According to r²SCAN, LaMo2Si2C (P4/mmm) (+1.6% uniaxial strain along [110]) has a volume of 16.5 Å3/atom.

At the r2SCAN+SOC level, ScHf2N (Cmmm) shows a volume of 17.7 Å3/atom.

At the HSE level, ordered Sn0.5Ge0.125Si0.375 (R3m) shows a volume of 27.5 Å3/atom.

At the r²SCAN level, LiAuC2 (P-6m2) shows a volume of 16.1 Å3/atom.

At the LAK level, NbW2 (Cmme) shows a volume of 17.0 Å3/atom.

At the GGA-PBEsol level, OsAsSe (P21/c) shows a volume of 17.6 Å3/atom.

According to PET-MAD-S 1.6 (machine-learned potential), LuInSe2 (R3m) (+1% biaxial strain in the (0001) plane) has a volume of 28.0 Å3/atom.

According to HSE, TaNi2B4 (Immm) has a volume of 8.5 Å3/atom.